## 3C-SiC [F-43m], Fe on Si's site, charge +2, 2 unpaired electrons, no free-carrier scattering
HSE06 (partly with r2SCAN force constants) + T-matrix and Boltzmann transport results
remark: the same calculation in r2SCAN missed its lab check on dopants that give free carriers; the defect's scattering is probably a little low; leaves out scattering by the defect's spin or reorientation; may not be converged in the phonon mesh; from a small supercell, whose images affect the defect strongly
defect concentration for a 10% reduction in lattice thermal conductivity at 300 K: 4.5e+18 cm^-3
defect concentration for a 50% reduction in lattice thermal conductivity at 300 K: 8.4e+19 cm^-3

## sphalerite zinc telluride, H at the Te position, relaxed off-site H, interstitial–vacancy-like configuration, defect charge +1, excluding scattering by free electrons and holes
r2SCAN + T-matrix and Boltzmann transport results
remark: this method missed its lab check on dopants that give free carriers; the defect's scattering is probably a little low
defect concentration for a 10% reduction in lattice thermal conductivity at 300 K: 4.7e+18 cm^-3
defect concentration for a 50% reduction in lattice thermal conductivity at 300 K: 5.8e+19 cm^-3

## wurtzite gallium(III) nitride, Ni at the Ga position, q = -1, 2 unpaired e⁻, directional avg., excl. free-carrier scattering
HSE06 (partly with r2SCAN force constants) + T-matrix and Boltzmann transport results
remark: the same calculation in r2SCAN missed its lab check on dopants that give free carriers; the defect's scattering is probably a little low; leaves out scattering by the defect's spin or reorientation; from a small supercell, whose images affect the defect strongly
defect concentration for a 10% reduction in lattice thermal conductivity at 300 K: 8.8e+18 cm^-3
defect concentration for a 50% reduction in lattice thermal conductivity at 300 K: 1.3e+20 cm^-3

## monoclinic hafnium dioxide, As at the Hf position, charge state +1, free-carrier scattering neglected, directionally averaged
PBEsol (partly with r2SCAN force constants) + T-matrix and Boltzmann transport results
remark: the same calculation in r2SCAN missed its lab check on dopants that give free carriers; the defect's scattering is probably a little low; the host's anharmonic force constants fit less well than usual
defect concentration for a 10% reduction in lattice thermal conductivity at 300 K: 6e+19 cm^-3
defect concentration for a 50% reduction in lattice thermal conductivity at 300 K: 9.9e+20 cm^-3

## β-Ga2O3 [C2/m], Mn on Ga's site, octahedral Ga site, neutral, 4 unpaired electrons, averaged over directions
r2SCAN + T-matrix and Boltzmann transport results
remark: this method missed its lab check; leaves out scattering by the defect's spin or reorientation
defect concentration for a 10% reduction in lattice thermal conductivity at 300 K: 1.3e+20 cm^-3

## zinc blende GeSi, Co at the Si position, modeled as ordered, uncharged defect, 1 unpaired e⁻
PBEsol (partly with r2SCAN force constants) + T-matrix and Boltzmann transport results
remark: the same calculation in r2SCAN missed its lab check; leaves out scattering by the defect's spin or reorientation; rough, as its electronic state depends on the k-points; the real, disordered material conducts heat much less well
defect concentration for a 10% reduction in lattice thermal conductivity at 300 K: 8.4e+17 cm^-3
defect concentration for a 50% reduction in lattice thermal conductivity at 300 K: 2.2e+19 cm^-3